Calculated properties

hydroxylated β-Ga2O3(010) at a terminal OH coverage of 5.8 nm⁻² and a bridging OH coverage of 5.8 nm⁻², surface Ga atom (bonded to 5 O, and to O of the adsorbate; 1.7 Å below the adsorbate-free surface's top heavy atom) beside the adsorbed product of the step O-ZnEt* + H2O → O-Zn(OH)* + C2H6 (earlier: ZnEt2 binds at O-H and loses Et as C2H6), 0.73 nm⁻² coverage by r²SCAN ΔSCF on r²SCAN+rVV10 geometries (remark: its lab check passed, but had no case like this; its calibration, in a metal, may not carry over; the product may have lower forms) -> E_B(Ga 2p3/2) (adsorbate-free surface E_vac = 0, calibrated to one experimental line) 1122.57 eV
GaN(10-10) (clean surface), surface Ga atom (bonded to 3 N, and to O of the adsorbate; level with the adsorbate-free surface's top heavy atom; Ga-N 1.87 to 1.95 Å, Ga-adsorbate O 2.16 Å) beside intact adsorbed CO2, 1.01 nm⁻² coverage by HSE06 ΔSCF on r²SCAN+rVV10 geometries (remark: its lab check passed, but had no case like this; its calibration, in a metal, may not carry over) -> E_B(Ga 2p3/2) (adsorbate-free surface E_vac = 0, calibrated to one experimental line) 1122.14 eV